Simulation summary

formula & symmetry & case & method & remark & calculated E$_g$ [eV] & measured \\
\hline
orthorhombic GeSe & Cmcm & - & rev-vdW-DF2 & - & 0.00 & GeSe (orthorhombic, Pnma): band gap = 1.16 eV \\
trigonal AgCaF$_6$Y & P3 & - & HSE06 & - & 5.53 & - \\
zinc-blende AlP & F$\bar{4}$3m & under biaxial strain of -3% in the (111) plane & HSE06 & - & 2.00 & unstrained AlP (F-43m): band gap = 2.5 eV (300 K) \\
fluorite-type F$_2$Sr & - & relaxed from Pnma & LMBJ & doubtful: a label or description may not fit the structure that was computed & 11.32 & - \\